Simulation summary

r²SCAN+U predicts that GdAg7Mn7InF48 (space group P1) has a D_calc of 4.60 g/cm³ and an energy relative to competing phases of 15 meV per atom.

r²SCAN predicts that Li10Ni9Ta4O24 (space group P1) has a D_calc of 6.54 g/cm³, an energy relative to competing phases of 31 meV per atom and a cohesive energy of the solid of 5.47 eV per atom.

r²SCAN predicts that B1 barium monoxide has a D_calc of 5.97 g/cm³, an energy relative to competing phases of -514 meV per atom and a cohesive energy of the solid of 5.19 eV per atom. Measurements on it find a density of 6.09 g/cm³ (halite, calculated from molar volume) and a cohesive energy of 984 kJ/mol (heats of formation).

r²SCAN predicts that Y2CoGe4 (space group Amm2) has a D_calc of 6.53 g/cm³, an energy relative to competing phases of 12 meV per atom, a cohesive energy of the solid of 4.72 eV per atom and a density of states at the Fermi energy of 0.44 per eV per atom.